Computed values

crystal; symmetry; system; method; result
In2PSb; P-4m2; -; DFT (PBE); "unit cell dimension a 4.450 Å; lattice constant c 6.308 Å"
MnP-type palladium monogermanide(001) slab; -; 9.3 Å thick layer; DFT (PBEsol); work function 4.64 eV
ZrHf3N4; #12; -; MACE-MPA-0 (machine-learned potential); heat of formation -1.81 eV atom⁻¹
Hf3CoPd2Ge3; Amm2; (010) surface, 17.7 Å film; DFT (PBE); work function 3.69 eV